Calculated properties

According to HSE06, Pd substituting for Co (5-fold site) in YCo2Ge2 [Cmme] (1 in 12) has a substitution energy E_sub of -1.4 eV.
At the PBEsol level, a P substitutional on Te (PTe) (next to 1 Al) in AlLaTe₂ [Pm] (substitution level 1/12) shows a substitution energy E_sub of 0.7 eV.